DFT results

Formula & Symmetry & Case & observed & Theory & Remark & Result \\
\hline
MnGeSe4 & P2/m & at 300 K & - & r2SCAN+rVV10 & metallic, and in good metals electrons carry most of the heat; the lattice part leaves out scattering by electrons, so may be too high & lattice component of thermal conductivity (κ$_{l}$) 9.4 W/(m K); isotopically pure κ$_{ph}$ 9.7 W/(m K); lattice thermal conductivity of a polycrystal with 100 nm grains 6.1 W/(m K); lattice thermal diffusivity (D$_{lat}$) 5.3 mm²/s; constant-volume heat capacity 1.77 MJ/(m³ K); anharmonic phonon linewidth as a percentage of phonon frequency (weighted by heat capacity) 1.1 \\
Ag3PSe4 & Pmn21 & - & - & HSE06+SOC & - & intrinsic σ/τ along the a axis at 900 K 0.0018 ×10¹⁸ per Ω m s; σ$_{b}$/τ (undoped, 900 K) 0.0013 ×10¹⁸ per Ω m s; intrinsic σ/τ along c at 900 K 0.0012 ×10¹⁸ per Ω m s \\
BaCa$_{2}$MgO$_{8}$Si$_{2}$ & P$\bar{3}$ & 600 K & - & r2SCAN meta-GGA & - & lattice contribution to the thermal conductivity along a within one grain of size 100 nm 1.7 W/(m K); lattice thermal conductivity κ$_{L}$ of an individual 100 nm crystallite along the b axis 1.7 W/(m K); κ$_{L}$ along c in a single 100 nm grain 2.1 W/(m K) \\
BF$_{5}$In$_{2}$ & Cm & - & - & r2SCAN+rVV10 and r2SCAN & - & stiffness coefficient c$_{11}$ 93.0 GPa; stiffness coefficient c$_{12}$ 12.4 GPa; stiffness coefficient c$_{13}$ -0.1 GPa; stiffness coefficient c$_{22}$ 40.1 GPa; stiffness coefficient c$_{23}$ 24.9 GPa; stiffness coefficient c$_{33}$ 57.9 GPa \\
MoO$_{12}$Sc$_{6}$ & R$\bar{3}$ & 300 K & - & r2SCAN meta-GGA & - & lattice component of thermal conductivity (κ$_{l}$) 5.1 W/(m K); isotopically pure κ$_{ph}$ 5.1 W/(m K); lattice thermal conductivity of a polycrystal with 100 nm grains 3.7 W/(m K); lattice thermal diffusivity (D$_{lat}$) 1.8 mm²/s; constant-volume heat capacity 2.77 MJ/(m³ K); anharmonic phonon linewidth as a percentage of phonon frequency (weighted by heat capacity) 3.4 \\
ClH$_{2}$NdO$_{2}$ & P2$_{1}$/m & - & - & r2SCAN meta-GGA & - & average on-site force constant of Nd 208 N/m; average on-site force constant of O 372 N/m; average on-site force constant of H 281 N/m; average on-site force constant of Cl 56 N/m \\
D88 Si$_{3}$Zr$_{5}$ & - & - & - & r2SCAN meta-GGA & - & dω/dP of the highest-frequency phonon 4.6 cm-1/GPa; Grüneisen constant of the highest-frequency vibration 1.66; lowest mode Grüneisen constant from 50 cm-1 upwards 0.0; bulk modulus 132 GPa \\
CdCu$_{2}$O$_{4}$ & I4$_{1}$/amd & - & - & r2SCAN meta-GGA & - & phonon cutoff frequency 705 cm-1; highest LO phonon frequency at Γ 698 cm-1 \\
NiGe2 & Cmce & - & - & r2SCAN meta-GGA & - & vib. free energy (50 K) 29 meV per atom; vib. free energy (100 K) 26 meV per atom; vib. free energy (200 K) 7 meV per atom; vib. free energy (298 K) -23 meV per atom; vib. free energy (600 K) -158 meV per atom; vib. free energy (1000 K) -396 meV per atom \\
C$_{3}$CoN$_{3}$Sr$_{3}$ & P6$_{3}$/m & 300 K & - & r2SCAN meta-GGA & - & upper cut-off frequency enclosing 50% of the integrated spectral thermal conductivity κ(ω) 47 cm-1; upper cut-off frequency enclosing 90% of the integrated spectral thermal conductivity κ(ω) 121 cm-1 \\
O$_{5}$SiY$_{2}$ & Pnma & - & O5SiY2 (X2, C2/c): bulk modulus = 108 GPa (ceramic) & r2SCAN meta-GGA & - & dω/dP of the highest-frequency phonon 4.4 cm-1/GPa; Grüneisen constant of the highest-frequency vibration 0.71; lowest mode Grüneisen constant from 50 cm-1 upwards -2.0; bulk modulus 160 GPa \\
Mg$_{2}$MoO$_{6}$Zn & R3 & - & - & r2SCAN meta-GGA & signs depend on the cell's orientation & r33 (electronic contribution) 0.27 pm/V; r13 (electronic contribution) -1.66 pm/V; r51 (electronic contribution) -1.95 pm/V; r11 (electronic contribution) 0.33 pm/V; r22 (electronic contribution) -0.69 pm/V; r41 (electronic contribution) 0.00 pm/V \\
H$_{3}$STl & Pmc2$_{1}$ & - & - & r2SCAN+rVV10 & - & phonon cutoff frequency 4317 cm-1; highest LO phonon frequency at Γ 4317 cm-1 \\
Ba3MnSb2O9 & P-3m1 & - & - & r2SCAN+U & - & root-mean-square displacement of barium along the c axis at 298 K 0.076 angstrom; rms thermal displacement of Ba atoms normal to the c axis at 298 K 0.075 angstrom; root-mean-square displacement of manganese along the c axis at 298 K 0.070 angstrom; rms thermal displacement of Mn atoms normal to the c axis at 298 K 0.069 angstrom; root-mean-square displacement of antimony along the c axis at 298 K 0.052 angstrom; rms thermal displacement of Sb atoms normal to the c axis at 298 K 0.052 angstrom \\
Al$_{3}$InP$_{4}$ & P$\bar{4}$3m & n-type carriers & - & HSE06+SOC & - & Seebeck coefficient S at T = 900 K and doping concentration 1e+18 cm⁻³ -645 μV/K; Seebeck coefficient S at T = 900 K and doping concentration 1e+19 cm⁻³ -448 μV/K; Seebeck coefficient S at T = 900 K and doping concentration 1e+20 cm⁻³ -255 μV/K; Seebeck coefficient S at T = 900 K and doping concentration 1e+21 cm⁻³ -103 μV/K \\
PScSe$_{4}$ & C2/m & - & - & r2SCAN+rVV10 & - & 1D u$_{rms}$(Sc) at 0 K 0.050 angstrom; 1D u$_{rms}$(P) at 0 K 0.049 angstrom; 1D u$_{rms}$(Se) at 0 K 0.048 angstrom \\
Cl$_{5}$Dy$_{3}$S$_{2}$ & Pnma & - & - & r2SCAN meta-GGA & - & average frequency weighted by the Dy partial VDOS 104 cm-1; average frequency weighted by the S partial VDOS 254 cm-1; average frequency weighted by the Cl partial VDOS 167 cm-1 \\
CuO$_{14}$S$_{2}$Tb$_{2}$Te$_{2}$ & P$\bar{1}$ & - & - & r2SCAN meta-GGA & - & O a-axis RMS displacement at 298 K 0.105 angstrom; u$_{rms}$(O) along b at 298 K 0.104 angstrom; root-mean-square displacement of oxygen along the c axis at 298 K 0.104 angstrom \\
arsenopyrite-type P$_{2}$Rh & - & n-type carriers & - & HSE06+SOC & - & Seebeck coefficient S at T = 300 K and doping concentration 1e+18 cm⁻³ -624 μV/K; Seebeck coefficient S at T = 300 K and doping concentration 1e+19 cm⁻³ -426 μV/K; Seebeck coefficient S at T = 300 K and doping concentration 1e+20 cm⁻³ -236 μV/K; Seebeck coefficient S at T = 300 K and doping concentration 1e+21 cm⁻³ -96 μV/K \\
BaCuLaSSe$_{2}$ & Cmcm & free holes & - & r2SCAN+SOC & - & Seebeck coefficient S at T = 300 K and doping concentration 1e+18 cm⁻³ 537 μV/K; Seebeck coefficient S at T = 300 K and doping concentration 1e+19 cm⁻³ 344 μV/K; Seebeck coefficient S at T = 300 K and doping concentration 1e+20 cm⁻³ 178 μV/K; Seebeck coefficient S at T = 300 K and doping concentration 1e+21 cm⁻³ 76 μV/K \\
ErS$_{2}$ & P2$_{1}$/c & 300 K & - & r2SCAN meta-GGA & - & cutoff frequency for 50% of the phonon heat transport in 100 nm grains 64 cm-1; cutoff frequency for 90% of the phonon heat transport in 100 nm grains 169 cm-1 \\
BiO$_{5}$SrV & P$\bar{1}$ & free holes & - & HSE06+SOC & - & Seebeck coefficient S at T = 900 K and doping concentration 1e+18 cm⁻³ 745 μV/K; Seebeck coefficient S at T = 900 K and doping concentration 1e+19 cm⁻³ 547 μV/K; Seebeck coefficient S at T = 900 K and doping concentration 1e+20 cm⁻³ 349 μV/K; Seebeck coefficient S at T = 900 K and doping concentration 1e+21 cm⁻³ 152 μV/K \\
OsPS & P2$_{1}$/c & - & - & r2SCAN meta-GGA & - & position of the strongest infrared absorption band 318 cm-1; intensity of the strongest IR band 458 km/mol; sum of infrared (IR) band intensities 1729 km/mol; highest longitudinal-optic (LO) polar mode frequency 474 cm-1 \\
In$_{2}$Se$_{2}$Te & C2/m & - & - & HSE06+SOC & - & Seebeck coefficient along the maximum-conductivity direction at zero doping and T = 600 K -105 μV/K; Seebeck coefficient along the maximum-conductivity direction at zero doping and T = 900 K -83 μV/K; Seebeck coefficient S of the undoped material at 600 K along the axis of second-highest conductivity -661 μV/K; Seebeck coefficient S of the undoped material at 900 K along the axis of second-highest conductivity -436 μV/K; zero-doping Seebeck coefficient at 600 K in the third most conductive principal direction -904 μV/K; zero-doping Seebeck coefficient at 900 K in the third most conductive principal direction -682 μV/K \\